According to r²SCAN+rVV10, a top La atom (originally bonded to 8 Cl) carrying 2 hfac (the surface has 2 Cl fewer) on LaCl3(10-10) (1.96 nm² cell) has a Bader charge on La of 2.22 e, a total Bader charge on the ligands of -1.58 e, a distance the La atom is displaced outwards of 0.16 Å, a minimum La-surface bond length of 2.92 Å and a residual coordination number of the La atom to the surface of 6. According to r²SCAN+rVV10, a lanthanum atom occupying a germanium lattice site (LaGe) in cristobalite-like germanium(IV) selenide (I4̄2d, #122) has a Bader charge of the La atom in charge state +1 of 1.82 e and a Bader charge of the La atom in charge state -1 of 1.78 e. According to r²SCAN, a lanthanum atom occupying an aluminum lattice site (LaAl) in corundum (aluminum(III) oxide) has a Bader charge of the La atom in charge state 0 of 2.05 e. At the r²SCAN level, a lanthanum atom occupying an aluminum lattice site (LaAl) in normal spinel magnesium aluminium oxide shows a Bader charge of the La atom in charge state 0 of 2.02 e.